Crystal	Symmetry	Case	Theory	Remark	Result
Li3Au	Fm-3m	neutral Au-on-Li antisite (next to 4 Au and 4 Li), 32-atom cell, Au-rich	GGA-PBEsol	doubtful	defect formation enthalpy ΔHf -1.07 eV
CrVCSi	#160	tantalum replacing vanadium (Ta_V), 25% Ta substitution	optB88-vdW	-	density of states within about 0.4 eV of the Fermi energy 0.855 states/eV per atom; DOS spin polarization near EF 6.37 %; net spin magnetisation per cell 5.343 Bohr magnetons; highest spin magnetic moment among all atomic sites 1.603 Bohr magnetons
ordered W0.4Mo0.6S0.6Se1.4	#8	chlorine replacing sulfur (Cl_S) (site 3 of 3), 1 of 6 replaced	GGA-PBEsol	doubtful: the moment doesn't fit the electron count, so bands are partly filled on this k-mesh	calculated largest energy gap near the Fermi level 0.744 eV; calculated gap between the highest occupied and lowest unoccupied levels 0.000 eV
ordered AlSe0.5S0.5	#187	phosphorus replacing sulfur (P_S), 1 of 8 replaced	PBEsol+D3(BJ)	-	highest spin magnetic moment among all atomic sites 0.119 Bohr magnetons